Calculated properties

| Compound | Symmetry | System | Theory | Remark | Result | experiment |
|---|---|---|---|---|---|---|
| IrRhNiAl3 | P4mm | - | PET-OMat-S (machine-learned potential) | - | mean atomic volume 13.1 Å³ per atom | - |
| Cr3Co3Ir2 | P-6m2 | - | DFT-LDA | - | density 13.36 g/cm3; avg. NN distance r_NN 2.457 Å; lattice constant a 5.068 Å; c lattice constant 4.009 Å; average distance from the Co site to its 12 nearest neighbors 2.502 Å | - |
| Zr2CSn MAX phase | P6_3/mmc | -1.5% biaxial strain in the (0001) plane | RPBE | - | average DOS within approximately ±0.2 eV of the Fermi level 0.403 states/eV per atom | - |
| GeSi2N4 | Pm | -3.6% biaxial strain in the (100) plane | DFT-LDA | doubtful | electron effective mass m* 0.94 m₀ | - |
| KYTi2O6 | P4/mmm | - | TPSS | - | hole conductivity effective mass (directional harmonic mean) 1.381 m₀ | - |
| Ru2Ni | P4/nmm | +1% biaxial strain in the (100) plane | PET-MAD-S 1.6 (machine-learned potential) | - | ΔE vs. the undeformed cell 3.465 meV/atom; average in-plane stress (tensile positive) 4.453 GPa | - |
| Cu5HgSbO6 | P-31c | - | TPSS | - | average DOS within approximately ±0.4 eV of the Fermi level 0.185 states/eV per atom | - |
| BiSb3Te6 | Pm | -3% uniaxial strain along [010] | PET-OMat-S+D3(BJ) (machine-learned potential) | - | mean atomic volume 32.1 Å³ per atom | - |
| AuLiZn2 | Fm-3m | - | DFT (PBE) | - | mean atomic volume 15.1 Å³ per atom | - |
| Ni | I4/mmm | - | DFT-LDA | doubtful | magnetic moment per atom 0.46 μB per atom | Ni (fcc, Fm-3m): saturation moment per atom = 0.616 μB (ground state, T = 0) |
| GaSe (gallium selenide) | - | freestanding sheet | DFT (PBEsol) | - | minimum optical phonon frequency ω_min at the Γ point (imaginary modes negative) 54.20 1/cm | - |
| Pd3P | Pnma | -1.6% uniaxial strain along [010] | r2SCAN meta-GGA | - | average DOS within approximately ±0.4 eV of the Fermi level 0.358 states/eV per atom; ΔE vs. the undeformed cell 1.640 meV/atom; longitudinal stress in uniaxial tension (+) or compression (−) -1.969 GPa | - |